Simulation summary

Calculations on tetragonal SiS2 with WC yield an elastic tensor component C44 of 36.87 GPa, a Voigt-Reuss-Hill Poisson ratio ν_VRH of 0.210, a polycrystalline longitudinal elastic wave velocity v_l of 4.800 km s⁻¹, an isotropic aggregate V_S of 2.908 km s⁻¹ and a θ_D from elastic constants of 343.9 K. Calculations on the Ra2PdO3 (001) surface (Immm) (13.5 Å thick film) with DFT-HSE06 yield a calculated lowest direct bandgap of 2.019 eV. Calculations on a neutral Rb interstitial in Rb3NbSe3Te (R3m) (32-atom host supercell, chemical potentials taken from the elemental phases) with DFT-PBEsol yield a formation energy of 0.37 eV. With DFT-PBEsol, we obtain for the MnAl6Si2 (10-10) surface (P-62m) (11.8 Å thick film) (remark: doubtful) a mean density of states in a window of roughly ±0.2 eV centred on E_F of 0.477 states/eV per atom. With HISS, we obtain for the La3Pt2CuIn3 (10-10) surface (P-62m) (20.0 Å thick film) a calculated electronic band gap of 0.00 eV. Calculations on Cu3AgHf2P4 (Cm) with DFT-HSE06 yield a calculated electronic band gap of 0.00 eV. With HISS, we obtain for the (110) surface of Ir4CuAl5 (P4/mmm) (8.4 Å film) a mean density of states in a window of roughly ±0.2 eV centred on E_F of 0.295 states/eV per atom. With DFT-r2SCAN, we obtain for an Ag substitutional on In in CaIn2 (P63/mmc) (8.33% Ag-doped) a cell length a of 4.888 Å, a lattice parameter c of 7.782 Å, an average distance from the dopant site to its 10 nearest neighbors of 3.195 Å and a lattice volume change on a per-atom basis of -1.005 %. Calculations on LiCuIn4AsPS4 (Pmn21) with DFT-PBEsol (remark: doubtful: the gap is so narrow that the bands may be crossed or inverted) yield a calculated electronic band gap of 0.10 eV. With r2SCAN+D3(BJ)-ATM, we obtain for Ca2Pt3ZnSi4 (C222) a mean density of states in a window of roughly ±0.4 eV centred on E_F of 0.363 states/eV per atom. With DFT-r2SCAN, we obtain for Ti3Fe8Pt (P3m1) (remark: doubtful) a mean density of states in a window of roughly ±0.4 eV centred on E_F of 0.745 states/eV per atom, a spin polarization around the Fermi energy of -35.57 % and a maximum spin magnetic moment on a single atom of 2.658 μB. Calculations on the C40 VSi2 (11-20) surface (P6222) (5.3 Å thick film) with DFT-r2SCAN yield a surface formation energy of 2.31 J/m². Calculations on the (10-10) surface of Sc3Ru2IrAl3 (P-62m) (5.9 Å film) with DFT-r2SCAN yield an average nearest-neighbor distance ⟨d_NN⟩ of 2.564 Å, a vertical distance between the film's topmost and bottommost nuclei of 4.487 Å and a minimum distance between any two atoms of 2.488 Å. Calculations on 1T-NbS2 with r2SCAN-L yield a mean density of states in a window of roughly ±0.4 eV centred on E_F of 0.546 states/eV per atom. Calculations on the TiNi2Si6 (10-10) surface (P-3m1) (12.8 Å thick film) with HSEsol yield a calculated electronic band gap of 0.00 eV. With r2SCAN+SOC, we obtain for a neutral Hf vacancy defect in HfAlC2 (P4/mmm) (32-site supercell) a mean density of states in a window of roughly ±0.4 eV centred on E_F of 0.506 states/eV per atom. Calculations on a Se substitutional on Te in Y2TeS (R3m) (substituted fraction x = 1/13) with r2SCAN+SOC (remark: doubtful: it includes the strain energy of another functional's geometry) yield a substitutional energy of -0.73 eV. Calculations on a Hf substitutional on Bi in BiGaO3 (Pcca) (substituted fraction x = 1/8) with DSH yield a calculated max. energy gap near E_F of 1.740 eV, a calculated HOMO-LUMO gap of 1.622 eV, a net magnetic moment of the simulation cell (spin only) of 1 μB and a maximum spin magnetic moment on a single atom of 0.118 μB. With DFT-r2SCAN, we obtain for a neutral Au vacancy defect in Cs3Au2I (P4/mmm) (24-atom host supercell, chemical potentials taken from the elemental phases) a formation energy of 0.74 eV. With PBEsol+DMFT, we obtain for the Fe5Sn (10-10) surface (P-3m1) (3.5 Å thick film) a largest lasting magnetic moment of any d shell in the paramagnetic regime of 2.710 μB and a max. instantaneous d moment of 2.842 μB. With DFT-r2SCAN, we obtain for the BaRhIn2 (001) surface (Cmcm) (4.0 Å thick film) a calculated electronic band gap of 0.00 eV. Calculations on Ba2Sr2Bi2S (I4/mmm) with SOGGA yield a formation enthalpy of -1.25 eV per atom. Calculations on the (10-11) surface of YNi6Ge6 (P6/mmm) (3.8 Å film) with DFT-HSE06 yield a calculated electronic band gap of 0.00 eV. Calculations on Cd substituting for Al in ZrCu4Al (F-43m) (25% Cd) with DFT (LDA) yield a mean density of states in a window of roughly ±0.4 eV centred on E_F of 0.483 states/eV per atom. With DFT-PBEsol, we obtain for a neutral Al antisite on the Ti site (site 4 of 5) in Ti5Cu3Al2 (P3m1) (40-atom host supercell, chemical potentials taken from the elemental phases) a formation energy of -0.85 eV. Calculations on a Ta substitutional on Y in Y2PTe (P63/mmc) (substituted fraction x = 1/16) with DFT-r2SCAN (remark: doubtful: it includes the strain energy of another functional's geometry) yield a substitutional energy of 3.50 eV. Calculations on a Zn substitutional on Ga in hexagonal YGaO3 (P63cm) (substituted fraction x = 1/6) with PBEsol+U yield a net magnetic moment of the simulation cell (spin only) of 1.002 μB and a maximum spin magnetic moment on a single atom of 0.137 μB. Calculations on a neutral F interstitial defect in Cs3NbO8 (I-42m) (24-site supercell) with DFT-HSE06 yield a calculated max. energy gap near E_F of 2.326 eV, a calculated HOMO-LUMO gap of 2.141 eV, a net magnetic moment of the simulation cell (spin only) of 1 μB and a maximum spin magnetic moment on a single atom of 0.410 μB. Calculations on a F substitutional on O (site 1 of 3) in keatite (SiO2) (substituted fraction x = 1/24) with MS-PBEl (remark: doubtful: differences from other cells or methods may come from unequal k-meshes, smearings or other settings) yield a maximum spin magnetic moment on a single atom of 0.289 μB. With BLYP, we obtain for Co3Ni4Al7 (P4mm) a mean density of states in a window of roughly ±0.4 eV centred on E_F of 0.490 states/eV per atom. Calculations on RbMnP (P4/nmm) with PBEsol+DMFT yield a largest lasting magnetic moment of any d shell in the paramagnetic regime of 2.246 μB and a max. instantaneous d moment of 2.813 μB. With DFT-PBEsol, we obtain for the LaZrPd2Sb2 (10-10) surface (P-3m1) (7.9 Å thick film) a surface formation energy of 1.29 J/m².